DFT results

At the DFT-r2SCAN level, Ru-substituting Al at the [001] symmetric tilt Σ5 (310) grain boundary in CsCl-type RuAl (in place of an ruthenium atom 3.2 Å from the boundary plane, one antisite atom per 0.84 nm²) (remark: not checked against measurements) shows a segregation energy from a substitutional site in bulk RuAl (negative if bound) of 0.50 eV.
According to DFT-r2SCAN, Ni_Al at the RuAl(110)/α-quartz SiO2(0001) coincidence interface with O-terminated SiO2 (solute substitution for Al at a distance of 0.5 Å from the interface plane, one solute per 1.26 nm², 10:6 surface-cell coincidence, 0° rotation, strain on SiO2 1.1% and -1%) (remark: not checked against measurements; an idealized interface, with no sites tried inside the SiO2; the partner has distorted; the host has moments that may be an artifact; the interface was relaxed in a higher electronic state) has a segregation energy from a substitutional site in bulk RuAl (negative if bound) of 0.07 eV.
At the DFT-r2SCAN level, Ru-site P at the commensurate RuAl(110)/TiN(111) heterointerface, Ti-terminated on the TiN side (on the highest-compression Ru site, 1 solute per 1.64 nm², 13:21 surface-cell ratio, 11.3° in-plane rotation, TiN under 1.7% and -1.2% strain) (remark: not checked against measurements; an idealized interface, with no sites tried inside the TiN; a lower, rearranged form isn't counted) shows a segregation energy from a substitutional site in bulk RuAl (negative if bound) of -0.21 eV.
According to DFT-r2SCAN, Mo substituting for Al at the coincidence interface of RuAl(110) with Ta-terminated WC-type TaN(0001) (substituting on the most open Al site, one solute atom per 1.51 nm², matched at 6:10 surface cells, rotated by 24.7°, TaN strained by 1.6% and -0.5%) (remark: not checked against measurements; an idealized interface, with no sites tried inside the TaN) has a segregation energy from a substitutional site in bulk RuAl (negative if bound) of 0.51 eV.
According to DFT-r2SCAN, substitutional Cu on Al sites at the RuAl(110)/3C-SiC(111) interface (Si-terminated SiC) (on the highest-compression Al site, 1 solute per 1.64 nm², 13:20 surface-cell ratio, 16.1° in-plane rotation, SiC under 0.8% and -1.3% strain) (remark: not checked against measurements; an idealized interface, with no sites tried inside the SiC; the host has moments that may be an artifact) has a segregation energy from a substitutional site in bulk RuAl (negative if bound) of -0.08 eV.
According to RPBE, substitutional P on the Al site at the RuAl(110)/Ti(0001) coincidence interface (A = 1.26 nm² per solute, coincidence lattice of 10:18 surface meshes, azimuthal rotation 5.3°, Ti strained by -2.2% and -4.2%) (remark: not checked against measurements; an idealized interface, with no sites tried inside the Ti) has a segregation energy from a substitutional site in bulk RuAl (negative if bound) (most stable site) of -0.18 eV.